First-principles data

| compound | space group | theory | reflectance (450 nm) [%] | reflectance (550 nm) [%] | reflectance (633 nm) [%] | reflectance (650 nm) [%] |
|---|---|---|---|---|---|---|
| Pd4MgSc2La | R-3m | r2SCAN meta-GGA | 43 | 44 | 63 | 66 |
| Zn3RuBa | Pm-3m | r2SCAN meta-GGA | 23 | 37 | 36 | 34 |
| Ga3Pt4MgBa2 | P-4m2 | r2SCAN meta-GGA | 43 | 58 | 59 | 57 |
| Ga4CuCa | Cmcm | r2SCAN meta-GGA | 69 | 72 | 74 | 73 |